According to r2SCAN meta-GGA, Y6RuO12 (space group R-3) has a K0 of 153 GPa.
According to r2SCAN+rVV10, Zn2Rh3Sr (space group P6/mmm) has a K0 of 133 GPa.
At the r2SCAN meta-GGA level, ZrTi3N4 (space group Pm-3m) shows a K0 of 282 GPa.
At the r2SCAN meta-GGA level, Ba2IrO5 (space group Pnma) shows a K0 of 90 GPa.
According to r2SCAN meta-GGA, Zr3Mn2Ga6 (space group Pmmn) has a K0 of 103 GPa.
According to r2SCAN meta-GGA, SnPd6SbTe (space group I4mm) has a K0 of 113 GPa.
According to DFT-LDA, Hf5NiSn3 (space group P63/mcm) has a K0 of 137 GPa.
At the r2SCAN+rVV10 level, CdLuCsTe3 (space group Cmcm) shows a K0 of 23 GPa.